formula & system & method & remark & result \\
\hline
amorphous GaZnO_x (Ga/Zn = 5/1) & O atom (bonded to 2 Ga and 1 Zn; 3.48 Å from the defect) at interstitial H (charge -1; as H on metal; nearest metals Ga at 1.6 Å, Ga at 1.6 Å, Ga at 2.9 Å, Ga at 3.0 Å and Ga at 3.3 Å) & r2SCAN & not checked against measurements; a learned potential made the glass; usually not the lowest form at this charge; without the cell's charged background, about 0.2 eV higher per unit of positive charge; with the core hole its sign may differ & O 1s binding energy shift in the initial-state approximation, relative to the O mean in the pristine film 0.02 eV; defect-induced initial-state shift in the O 1s binding energy of the same atom 0.34 eV \\
polar orthorhombic (Pca21) HfO2 with Lu on 6.25% of the cation sites and compensating vacancies on 1.56% of the O sites & (001) film at +2% biaxial strain, one quasi-random Hf30Lu2O63 cell & PBEsol & not checked against measurements & mean static dielectric constant at fixed strain 24.5; static dielectric constant normal to the film at fixed strain 24.5; direction-averaged optical permittivity 5.06; static dielectric constant along the long a axis at fixed strain 21.2; ε$_{22}$(0), electronic plus ionic, at fixed strain 27.7; polar-axis (c) static dielectric constant, strain-clamped 24.5 \\
Co at the coincidence interface of Rh(111) with TiN(001) & substituting on the most open Rh site, one solute atom per 1.00 nm², matched at 16:11 surface cells, rotated by 4.3°, TiN strained by 2.4% and -0.8% & r2SCAN & not checked against measurements; an idealized interface, with no sites tried inside the TiN & segregation energy from substitutional solution in bulk rhodium (negative when the solute is bound) 0.03 eV \\
reaction IrCl(CO)3* → IrCl(CO)2* + CO* on Si-terminated IrSi(011) (axes b < a < c) precovered with 7.6 CH3 per nm² & simulation cell of 1.57 nm² in the surface plane & r2SCAN+rVV10//rev-vdW-DF2 & the same calculation in rev-vdW-DF2 missed its lab check on clean surfaces' barriers; the layer rearranges into a higher form than its reference, and a lower one may exist; any barrier to entering the layer is left out & apparent activation energy relative to the gas-phase reactant -0.09 eV \\
initially bare rutile GeO2(110), after adsorbing 8.4 HBr per nm² & 1.07 nm² cell & r2SCAN+rVV10 & a rebuilt layer, which a real surface needn't reach; sensitive to the slab's thickness & N$_{broken}$ (back bonds, per cell) 15 \\
clean wurtzite ZnO(10$\bar{1}$0) & surface Zn atom (bonded to 3 O, and to C of the adsorbate; level with the adsorbate-free surface's top heavy atom) beside the adsorbed product of the step AlMe3 → AlMe2* + Me*, adsorbate coverage of 0.75 per nm² & PBEsol ΔSCF on r2SCAN+rVV10 geometries & its lab check passed, but had no case like this; the product may have lower forms & zinc 2p3/2 core-electron binding energy shift (ΔCEBE) from the same level in the substrate 0.83 eV \\
vitreous ZrSiO$_4$ & reaction Si-O + H2 → Si-H + H-O of one molecule with one Si-O bond, one representative site: d(Si–O) = 1.67 Å, attacked Si neighbors 4 O, leaving O neighbors 1 Si + 2 Zr, ∠Si–O–X = 126°, 129° from this bond & PBE0-D3(BJ) on r2SCAN+rVV10 geometries & the same calculation in r2SCAN+rVV10 missed its lab check on reaction energies; a learned potential made the glass; the search is unsure in glasses with a metal & ΔE$_{rxn}$ (vs. free molecule + empty glass, negative = favourable) 1.89 eV \\
amorphous HfSiO4 & reaction Si-O + CH3OH → Si-OCH3 + H-O of one molecule with one Si-O bond, at one 1.62 Å bond picked as typical, with the attacked Si bonded to 4 O, and the leaving O to 2 Si at an angle of 133° to the bond & PBE0-D3(BJ) on r2SCAN+rVV10 geometries & barely checked against measurements; a learned potential made the glass; probably about 0.2 eV too low, to judge by coupled cluster on molecules; the search is unsure in glasses with a metal & ΔE‡ (relative to the separated gas molecule and glass) 1.89 eV; reaction barrier measured from the molecule's most stable state beside the bond 0.92 eV \\
amorphous InGaO_x (In/Ga = 1/5) & O atom (of a hydroxyl; neighbours Ga at 1.91 Å (which has 4 O), Ga at 1.95 Å (5 O); H at 0.992 Å; 0.99 Å from the defect) at interstitial H (charge +1; as a hydroxyl; nearest metals Ga at 2.3 Å, Ga at 2.5 Å, Ga at 2.6 Å, Ga at 2.7 Å and Ga at 2.9 Å) & LAK ΔSCF on r2SCAN geometries & a learned potential made the glass; without the cell's charged background, about 0.2 eV higher per unit of positive charge & O 1s XPS binding energy shift vs. the mean over O atoms in the defect-free film 1.70 eV \\
Hf-site Si near the a-HfO$_2$/a-InGaZn$_4$O$_7$ interface & 2.5 Å from interface 1 in a-HfO$_2$, coordinated by 7 O & TASK & one site in one model; includes a wider rearrangement of the stack; involves a charge at which the stack's own anions bond to each other; not converged with the cell's size; the same calculation in HSE06 missed its lab check & E$_t$ − E$_v$ (+2/0), a-InGaZn$_4$O$_7$ 0.49 eV \\
OH-terminated α-quartz SiO$_2$(0001) with 9.7 OH nm⁻² as geminal silanols & surface Si atom (bonded to 4 O, and to C of the adsorbate; 0.9 Å below the adsorbate-free surface's top heavy atom) beside intact adsorbed CH2, adsorbate coverage of 0.70 per nm² & r2SCAN+rVV10 & at best metastable, as a reacted form is lower & shortest Si–O bond length 1.69 Å; longest Si–O bond length 1.71 Å; Si–C(ads) bond length 2.06 Å \\
amorphous Ga-Zn oxide (Ga:Zn = 1:5) & mean spectrum of 8 random O atoms, defect-free, quenched sample 6, 1 eV broadening, energy scale calibrated to ZnO's measured peak & r2SCAN with a full core hole & not checked against measurements; a learned potential made the glass & maximum cross section σ$_{max}$ of the sole O K-edge absorption peak 1.09 Mb \\